DFT results

amorphous InGaZnO<sub>4</sub> with a low mass density of 5.53 g cm⁻³, In atom (bonded to 6 O; 3.82 Å from the defect) at an O vacancy (charge +2; the missing O was bonded to 1 In, 1 Ga and 1 Zn; nearest metals Zn at 2.4 Å, In at 2.5 Å, Ga at 2.7 Å, Zn at 3.0 Å and In at 3.2 Å)
functional: r²SCAN
remark: not checked against measurements; a learned potential made the glass; without the cell's charged background, about 0.2 eV higher per unit of positive charge; with the core hole its sign may differ
In 1s BE shift (initial state only) vs. mean In BE of the defect-free film: -0.17 eV
change in the atom's initial-state In 1s binding energy on introducing the defect: 0.06 eV

a-InGaZnO (In:Ga:Zn = 10:1:1), In atom (bonded to 6 O; 3.71 Å from the defect) at interstitial H (charge -1; as H on metal; nearest metals In at 1.8 Å, In at 2.0 Å, Ga at 3.2 Å, In at 3.3 Å and Zn at 3.5 Å)
functional: r²SCAN
remark: not checked against measurements; a learned potential made the glass; usually not the lowest form at this charge; without the cell's charged background, about 0.2 eV higher per unit of positive charge; with the core hole its sign may differ
In 1s BE shift (initial state only) vs. mean In BE of the defect-free film: -0.64 eV
change in the atom's initial-state In 1s binding energy on introducing the defect: -0.41 eV